Computed values

We ran HSE06 on OsTa$_{4}$ [I4/m, tetragonal] and found that its lowest optical-branch frequency at the BZ center (negative for an imaginary mode) is 124.8 1/cm.
We ran PET-OMat-S (machine-learned potential) on SnHgAs [C2, monoclinic] and found that its lowest optical-branch frequency at the BZ center (negative for an imaginary mode) is 16.51 1/cm.